Calculations on H2O adsorbed on a full inhibitor layer of aniline (bound by aniline + OH* → C6H6N* + H2O; 4.5 per nm²) on amorphous Al2O3 film surface with an areal OH density of 7.2/nm² (1.11 nm² cell) with ωB97M-V//r²SCAN+rVV10 (remark: r2SCAN+rVV10 missed its lab check on layers' densities and losses; one patch of a glass that a learned potential made; the slab has a lower form) yield a molecular adsorption energy (negative if bound) of -0.89 eV.
Calculations on C on Si's site next to Sn on Si's site in α-quartz SiO2 (space group P3221) (charge +1, spin 1/2, about C1 symmetry, nucleus: Si with 4 O at 1.61 to 1.62 Å, 4.16 Å from the atom with the most spin) with HSE06 (remark: the isotropic part lacks core polarization) yield an isotropic ²⁹Si hyperfine coupling a of -0.99 MHz and an axial ²⁹Si hyperfine coupling b (A∥ = a + 2b) of -0.37 MHz.
Calculations on an N atom (in C2H6N; bonded to 2 C, and to Al of the surface) of reacted SiMe2(NMe2)2 (split into C4H12NSi (on Al and N) and C2H6N (on Al)) on pristine AlN(10-10) (coverage 1.08 per nm²) with r²SCAN ΔSCF on r²SCAN+rVV10 geometries (remark: its lab check passed, but had no case like this; other products may be lower) yield a core-level N 1s binding energy (from the vacuum level of the adsorbate-free surface, calibrated to one measured line) of 402.43 eV, a core-level N 1s binding-energy shift (relative to the substrate's own line) of 1.32 eV, an initial-state part of the N 1s shift (relative to the substrate's own line) of 0.57 eV and a final-state (screening) part of the N 1s shift (relative to the substrate's own line) of 0.75 eV.
Calculations on an O atom (neighbours Ga at 1.88 Å (which has 5 O), Zn at 1.92 Å (4 O), In at 2.10 Å (5 O)) in amorphous multicomponent oxide with In, Ga and Zn cations in a mole ratio of 1:1:2 (defect-free, quenched sample 1, 1 eV broadening, energy scale calibrated to ZnO's measured peak) with LAK with a full core hole on r²SCAN geometries (remark: such values missed their lab check; a learned potential made the glass) yield an onset of the O K-edge absorption (where the cross-section reaches 0.25 Mb) of 531.61 eV, a centroid of the O K-edge absorption (over 528 to 548 eV) of 538.90 eV, a peak energy of the O K-edge absorption (1st of 5 peaks) of 533.2 eV, a peak energy of the O K-edge absorption (2nd of 5 peaks) of 535.7 eV, a peak energy of the O K-edge absorption (3rd of 5 peaks) of 538.0 eV and a peak energy of the O K-edge absorption (4th of 5 peaks) of 539.9 eV.
With B2GP-PLYP-D3(BJ)//ωB97X-D3(BJ), we obtain for gaseous Mo(EtCp)2 (name: bis(ethylcyclopentadienyl)molybdenum) (remark: not checked against measurements) a vertical electron affinity of 0.45 eV, an adiabatic electron affinity of 0.79 eV and an anion vertical detachment energy of 0.90 eV.
With PBEsol on r²SCAN+rVV10 geometries, we obtain for a freestanding Hf0.5Zr0.5O2 membrane with (100) faces and 8 cation layers, derived from the tetragonal P42/nmc polymorph (indexed on a 3.6 × 3.6 × 5.2 Å cell, Hf and Zr in alternate planes, with 3 × (O replaced by NH) on each face per 37 Å² cell) (remark: not checked against measurements; it may have no barrier to the lower form; rough, as the bare film leaves this phase; only metastable) an energy change from the bare film (per O replaced by NH, taking up NH3 and giving off H2O, negative if favorable) of 1.054 eV.
With RPBE//rev-vdW-DF2, we obtain for CCH2CH2CH(O)CHC adsorbed on W(110) (remark: the same calculation in rev-vdW-DF2 missed its lab check) a formation energy (against CH4(g), H2O(g) and H2(g)) of 5.53 eV.
Calculations on the gas-phase reaction Ga(NEtMe) → GaH + MeN=CHMe with transition-state theory on PBE0-D3(BJ) (remark: not checked against measurements; the saddle lies below the separated products) yield a log10 of the high-pressure rate constant in s⁻¹ (200 °C) of -1.3, a log10 of the high-pressure rate constant in s⁻¹ (300 °C) of 1.4 and a log10 of the high-pressure rate constant in s⁻¹ (400 °C) of 3.2.
With r2SCAN, we obtain for the Σ7 (321)[-111] symmetric tilt grain boundary in rock-salt MgO (remark: not checked against measurements) a grain boundary energy of 2.568 J/m² and an excess volume per area of 0.53 Å.
Calculations on the gas-phase protolysis Pt(CH3)2(cod) + CH3OH → Pt(CH3O)(CH3)(cod) + CH4 (cod: 1,5-cyclooctadiene) with r²SCAN-D4//ωB97X-D3(BJ) (remark: the same calculation in ωB97M-V missed its lab check on activation energies) yield an activation enthalpy at 298 K (from separated reactants, singlet path) of 103.8 kJ/mol.
With PBE0-D3(BJ)//ωB97X-D3(BJ), we obtain for the gas-phase dissociative electron attachment e⁻ + Zr(OtBu) → Zr + OtBu⁻ (remark: not checked against measurements; an atom's spin-orbit lowering may be too small) a thermochemical threshold energy at 0 K of 3.20 eV.
With r²SCAN+rVV10, we obtain for the etch reaction AlF3(s) + 2 H2(g) → AlH2F(g) + 2 HF(g) of bulk AlF3 (space group R-3c) an overall reaction energy per atom removed of 6.90 eV.
With RPBE//rev-vdW-DF2, we obtain for adsorbed N2 on Mo(110) (remark: the same calculation in rev-vdW-DF2 missed its lab check on binding energies) a harmonic free energy of adsorption at 10 Pa (200 °C) of 0.39 eV, a harmonic free energy of adsorption at 10 Pa (300 °C) of 0.63 eV and a harmonic free energy of adsorption at 10 Pa (400 °C) of 0.87 eV.
With B2GP-PLYP-D3(BJ)//ωB97X-D3(BJ), we obtain for the gas-phase dissociative ionization e⁻ + SeOF4 → SeF4⁺ + O + 2 e⁻ (remark: not checked against measurements) a thermochemical threshold energy at 0 K of 14.23 eV.
Calculations on a potassium interstitial defect in diamond (carbon) (in the lowest form on its migration path) with HSE06 (remark: a doubtful electronic state; the same calculation in r2SCAN missed its lab check) yield a relaxation volume (charge +1, Fermi level at the valence band top) of 17.7 Å³ and a relaxation volume (charge +1, Fermi level at the conduction band bottom) of 18.6 Å³.
Calculations on a free-standing (001) film of 6 cation layers cut from polar orthorhombic (Pca21) HfO2 (polar axis c, at +3% biaxial strain, with 1 × (OH⁻ added on the positive face and H⁺ added on the negative face) per 28 Å² cell) with one-shot HSE06 on r²SCAN+rVV10 orbitals and geometries (remark: not checked against measurements; sensitive to the arrangement of H; the k-mesh can miss a band edge) yield an electron affinity (from the bulk band edge, polarization's positive face) of 1.45 eV and an electron affinity (from the bulk band edge, polarization's negative face) of 0.91 eV.
With ωB97M-V//ωB97X-D3(BJ), we obtain for the gas-phase EI fragmentation pathway CuCl(C2H4) + e⁻ → Cu(C2H4) + Cl⁺ + 2e⁻ (remark: not checked against measurements) a thermochemical threshold energy at 0 K of 18.13 eV.
With r2SCAN, we obtain for the (101)[010] symmetric tilt grain boundary in C11b MoSi2 a shortest Mo-Mo distance of 3.20 Å, a shortest Mo-Si distance of 2.54 Å and a shortest Si-Si distance of 2.26 Å.
Calculations on [MoCl4(H2O)2]⁻(aq) (octahedral, quartet) with B3LYP-D4/C-PCM with no outer waters yield a highest harmonic wavenumber of 3798 cm-1.
Calculations on the reaction SiH2Cl2(g) → SiH2Cl* + Cl* (dissociative adsorption) at the two atoms of one dimer (bare Si and bare Si) on otherwise Br-covered Si(001) with a (2×1) reconstruction (2.36 nm² cell) with transition-state theory on RPBE//r²SCAN+rVV10 (remark: r2SCAN+rVV10 missed its lab check on barriers) yield a log10 of the rate of crossing the barrier in s⁻¹ (from the gas at 1 Torr, per free site, 400 °C) of -2.1, a log10 of the rate of crossing the barrier in s⁻¹ (from the gas at 1 Torr, per free site, 600 °C) of -1.3, a log10 of the rate of crossing the barrier in s⁻¹ (from the gas at 1 Torr, per free site, 800 °C) of -0.7 and a log10 of the rate of crossing the barrier in s⁻¹ (from the gas at 1 Torr, per free site, 1000 °C) of -0.3.
Calculations on the reaction Al(CH3CH(CH2)CH3)2(N(CH3)2)* → Al(CH3CH(CH2)CH3)(N(CH3)2)* + CH3CH(CH2)CH3* on Al-terminated Al3Ta(110) with r²SCAN+rVV10//rev-vdW-DF2 (remark: the same calculation in rev-vdW-DF2 missed its lab check; the saddle is mainly another motion than the bond's breaking) yield an activation barrier from the adsorbed reactant of 0.14 eV and an energy of the transition state relative to the gas-phase reactant of -2.13 eV.
Calculations on a free pair of neutral beryllium and xenon atoms (lowest electronic state found, the interaction energy over the bare nuclei's repulsion) with scalar-relativistic r²SCAN (remark: not checked against measurements) yield a screening function (0.4 Å apart) of 0.115, a screening function (0.45 Å apart) of 0.0972, a screening function (0.5 Å apart) of 0.0823, a screening function (0.6 Å apart) of 0.0592, a screening function (0.7 Å apart) of 0.0429 and a screening function (0.8 Å apart) of 0.0321.
With B2GP-PLYP-D3(BJ)//ωB97X-D3(BJ), we obtain for the ionizing electron–WF3(OH) collision in the gas phase that yields the WF3 cation, a neutral OH fragment and 2 free electrons (remark: not checked against measurements; a ground state's spin is unsure) a thermochemical threshold energy at 0 K of 13.08 eV.
With detailed balance with unit sticking on optB88-vdW//rev-vdW-DF2, we obtain for CH3C(CH3)O on (131)-oriented C54 TiSi2 with a mixed Si/Ti terminating layer (crystal axes chosen so that a < b < c) (remark: the same calculation in rev-vdW-DF2 missed its lab check on binding energies) a log10 of the desorption rate constant in s⁻¹ (200 °C) of -3.2, a log10 of the desorption rate constant in s⁻¹ (300 °C) of 0.6 and a log10 of the desorption rate constant in s⁻¹ (400 °C) of 3.2.